DFT results

| compound | case | method | remark | log10 of the equilibrium fractional coverage by the intact molecule, ignoring reactions (250 °C) |
|---|---|---|---|---|
| amorphous SiO2 with 4.1 OH per nm² | (tert-butylimido)tris(dimethylamido)tantalum adsorbed, 1.45 nm² cell, gas at 10 Pa | transition-state theory on r²SCAN+rVV10 | not checked against measurements; one patch of a glass that a learned potential made; the slab has a lower form | -3.3 |